First-principles data

DFT (r2SCAN) gives BO6PdTa (space group P2/m) a formation energy from the elements of -2.0 eV/atom.
In experiments on NbO2 (I41/a), the formation enthalpy is -194 kcal/mol (298 K). r2SCANh gives NbO2 (space group P-1) a formation energy from the elements of -2.7 eV/atom.
When NbS2 (phase not stated) is measured, the formation enthalpy is -356 kJ/mol, or -1.23 eV/atom (298.15 K). DFT (r2SCAN) predicts that 2H-NbS2 (space group P63/mmc) has a formation energy from the elements of -1.2 eV/atom.
r2SCAN+rVV10 predicts that FeGa3O6 (space group C2/c) has a formation energy from the elements of -2.0 eV/atom.
DFT (PBEsol) predicts that Fe5LaP3 (space group Cmcm) has a formation energy from the elements of -0.8 eV/atom.
DFT (r2SCAN) predicts that Ti7Mn8Sn5 (space group I4/m) has a formation energy from the elements of -0.2 eV/atom.
r2SCAN+rVV10 predicts that As5SnTa4 (space group Pmm2) has a formation energy from the elements of -0.4 eV/atom.
r2SCAN+U predicts that MnMoNaO5 (space group Cm) has a formation energy from the elements of -2.0 eV/atom.